Compound  Symmetry  System  Functional  Result
AlCo2Ti  Fm-3m  fixed TiAg2Al cell  WC  average DOS within approximately ±0.2 eV of the Fermi level 0.622 states/eV per atom; average band velocity magnitude at E_F 2.959 10⁵ m/s; spin polarisation in the vicinity of the Fermi level 29.10 %; highest spin moment of any atom 0.940 Bohr magnetons
Ni4W  I4/m  -  DFT (PBEsol)  average DOS within approximately ±0.2 eV of the Fermi level 0.927 states/eV per atom
CuPtSb2  P-3m1  fixed NiCuSb2 cell  rSCAN  average DOS within approximately ±0.2 eV of the Fermi level 0.314 states/eV per atom
Hf2ScN3  P-3m1  -  HISS+SOC  average DOS within approximately ±0.2 eV of the Fermi level 0.198 states/eV per atom
Mn2C  Pnnm  -  DFT (r2SCAN)  average DOS within approximately ±0.2 eV of the Fermi level 0.444 states/eV per atom; spin polarisation in the vicinity of the Fermi level -14.47 %; highest spin moment of any atom 2.681 Bohr magnetons
Ga4NP2Bi  Pmm2  -  WC  average DOS within approximately ±0.2 eV of the Fermi level 0.231 states/eV per atom
InAu2Sr  R-3m  -  DFT (r2SCAN)  average DOS within approximately ±0.2 eV of the Fermi level 0.428 states/eV per atom; average band velocity magnitude at E_F 9.165 10⁵ m/s; free-carrier plasma energy averaged over all directions 6.430 eV; intraband plasma frequency ω_p (E ∥ ab) 7.308 eV; c-axis Drude plasma frequency 4.151 eV; ρ_0λ averaged over transport directions 12.08 10⁻¹⁶ Ω m²
IrCoLuGe2  I-4m2  biaxially strained by +1.5% in the (001) plane, cell otherwise fixed  r2SCAN+SOC  average DOS within approximately ±0.2 eV of the Fermi level 0.393 states/eV per atom; strain energy E_s 7.917 meV atom⁻¹; average in-plane stress (σ_xx + σ_yy)/2 (tensile > 0) 4.994 GPa
Al2Ag3La  P6/mmm  -  DFT (LDA)  average DOS within approximately ±0.2 eV of the Fermi level 0.527 states/eV per atom
LaYIr2B2N2  P4mm  -  DFT (LDA)  average DOS within approximately ±0.2 eV of the Fermi level 0.226 states/eV per atom
Sn2PtNi  P-3m1  fixed NiPtBi2 cell  WC  average DOS within approximately ±0.2 eV of the Fermi level 0.508 states/eV per atom; average band velocity magnitude at E_F 7.517 10⁵ m/s
Cr2HfN  P4/nmm  -  hybrid DFT (HSE06)  average DOS within approximately ±0.2 eV of the Fermi level 0.301 states/eV per atom
SnInSb  F-43m  -  hybrid DFT (HSE06)  average DOS within approximately ±0.2 eV of the Fermi level 0.604 states/eV per atom; average band velocity magnitude at E_F 10.35 10⁵ m/s
Zn2LaBaSi2  P-3m1  -2% (0001) biaxial strain  DFT (LDA)  average DOS within approximately ±0.2 eV of the Fermi level 0.626 states/eV per atom
PdNi2Ge4  R-3m  +3% biaxial strain in the (0001) plane  r2SCAN+rVV10  average DOS within approximately ±0.2 eV of the Fermi level 0.325 states/eV per atom; strain energy E_s 21.82 meV atom⁻¹; average in-plane stress (σ_xx + σ_yy)/2 (tensile > 0) 7.377 GPa
Ge4AsP3  I4mm  under 9 GPa pressure  DFT (r2SCAN)  average DOS within approximately ±0.2 eV of the Fermi level 0.178 states/eV per atom
WRuIr2  Cmcm  -  hybrid DFT (HSE06)  average DOS within approximately ±0.2 eV of the Fermi level 0.314 states/eV per atom
In3Ni2  P-3m1  -  DFT (PBEsol)  average DOS within approximately ±0.2 eV of the Fermi level 0.325 states/eV per atom
In2B2P3Sb  R3m  -  DFT (r2SCAN)  average DOS within approximately ±0.2 eV of the Fermi level 0.025 states/eV per atom
CuSr6N  C2/m  -  DFT (PBEsol)  average DOS within approximately ±0.2 eV of the Fermi level 0.768 states/eV per atom; Hill shear modulus 10.99 GPa; Hill Young's modulus E_H 27.70 GPa; isotropic Poisson ratio (VRH) 0.260; polycrystalline P-wave velocity 3.178 km s⁻¹; transverse acoustic velocity v_T in polycrystalline form 1.811 km s⁻¹
Hf3S5Te  P3m1  -  optB88-vdW  average DOS within approximately ±0.2 eV of the Fermi level 0.207 states/eV per atom
CuNiRhHf  Pmmm  -  hybrid DFT (HSE06)  average DOS within approximately ±0.2 eV of the Fermi level 0.231 states/eV per atom; average band velocity magnitude at E_F 3.460 10⁵ m/s
ZnZr5  P-62m  under +2.25% shear between [1-100] and [11-20]  hybrid DFT (HSE06)  average DOS within approximately ±0.2 eV of the Fermi level 0.544 states/eV per atom; strain energy E_s 1.913 meV atom⁻¹; shear stress τ 1.244 GPa
SnAuPd2  Fm-3m  -  LAK  average DOS within approximately ±0.2 eV of the Fermi level 0.400 states/eV per atom; average band velocity magnitude at E_F 9.318 10⁵ m/s